First-principles data

- Ag3KRb2Sb2 (space group R-3m), (10-10)-plane biaxial strain: -1%: r²SCAN (remark: doubtful) hole mass (harmonic mean over directions) 0.662 m_e
- MAX-phase CGaTi2: LDA density of states within about 0.2 eV of the Fermi level 0.355 states/eV per atom
- Cd3MgS2Te2 (space group Pm): HSE mean distance from the Mg site to its 4 nearest neighbours 2.661 Å
- AgF6LiNa (space group P-31c): OFR2 volume 12.5 Å³/atom
- Zr2O (space group P42/mnm): LDA volume 15.2 Å³/atom
- Mg3Mn2Ni (space group P4/mmm): PBEsol+SOC magnetic moment 1.07 μB/atom
- CaO6Rh2 (space group P-31m): r²SCAN volume 12.7 Å³/atom
- MnB2 (space group P6/mmm), -1.2% uniaxial strain along [0001]: rVV10+SOC magnetic moment 0.00 μB/atom [experiment: unstrained MnB2 (P6/mmm): saturation moment per atom = 0.19 μB (per Mn atom, corrected for Mn3B4 impurity)]
- Cu2Cr3SbS8 (space group R-3m): r²SCAN volume 18.0 Å³/atom
- Al2In2NP3 (space group P3m1): LAK volume 21.0 Å³/atom
- Mn2PbS6 (space group P-31m): GGA-PBEsol (remark: not the ground state) density of states within about 0.2 eV of the Fermi level 0.571 states/eV per atom, spin polarisation near the Fermi level 27.80 %, shear modulus (Hill average) 21.91 GPa, Young's modulus (Hill average) 58.60 GPa, elastic constant C11 114.3 GPa, elastic constant C12 58.73 GPa
- Ag2Co3Cu2 (space group C2/m): EAM (force field) shear modulus (Hill average) 36.66 GPa, Young's modulus (Hill average) 100.5 GPa, Poisson's ratio (Hill average) 0.371, longitudinal speed of sound in a polycrystal 4.399 km/s, transverse speed of sound in a polycrystal 1.994 km/s, elastic Debye temperature 282.0 K